Task: estimate the ωB97X-D3(BJ) result for the transition state of the gas-phase oxygen transfer NbCp(CO)3 + N2O → NbOCp(CO)3 + N2 (on the singlet potential energy surface).
Answer: N-O distance (breaking bond) 1.67 Å, N-O Mayer bond order (breaking bond) 0.61, Nb-O distance (forming bond) 2.00 Å and Nb-O Mayer bond order (forming bond) 1.08